DFT results

formula  space group  method  result
Mg<sub>2</sub>RhAl<sub>4</sub>Ge<sub>2</sub>  #139  r2SCAN meta-GGA  resistivity times mean free path along worst axis 99.9 ×10⁻¹⁶ Ω m²
BaAlPaO5  C2/c  r2SCAN meta-GGA  electrons per atom (filled shells, Pa 5f) 1.5; band centre from the valence band top (filled shells, Pa 5f) -1.55 eV; electrons per atom (filled shells, O 2p) 4.9; band centre from the valence band top (filled shells, O 2p) -1.68 eV
tetragonal Mn4NiIrAl2  P-4m2  r2SCAN meta-GGA  formation energy -0.4 eV/atom
Ca<sub>2</sub>ScTcO<sub>6</sub>  #14  r2SCAN meta-GGA  mean Bader basin volume (Ca) 11.5 Å³; mean Bader basin volume (Sc) 8.1 Å³; mean Bader basin volume (Tc) 9.5 Å³; mean Bader basin volume (O) 13.0 Å³